r2SCAN run on Ga1 Ni2 Pt1 (P4/mmm) finished: volume = 12.5 Å³/atom